Calculated properties

a search for hops corrected in HSE06 (with a learned potential, which alone relaxed some or all structures) run on orthorhombic N2SiZn, ion: Li, by: interstitial, directions: 1 finished: migration barrier for interstitial Li along the easiest path, by HSE06 = 1.071 eV
HSE06 (on a learned potential's structures, which DFT didn't relax again where its forces were small, with any size correction from that potential's own relaxations, and in HSE06's lattice) run on Ba4Nb2O9 (P63/m), ion: Li, by: interstitial, directions: 1 (remark: here with no correction for the supercell's size) finished: migration barrier for interstitial Li along the easiest path, by HSE06 = 0.758 eV
a search for hops corrected in HSE06 (with a learned potential, which alone relaxed some or all structures) run on rocksalt MgO, ion: Li, by: interstitial, directions: 1 finished: migration barrier for interstitial Li along the easiest path, by HSE06 = 1.48 eV
a search for hops corrected in HSE06 (with a learned potential, which alone relaxed some or all structures) run on N2SiSr (P21/c), ion: Li, by: interstitial, directions: 1 finished: migration barrier for interstitial Li along the easiest path, by HSE06 = 0.333 eV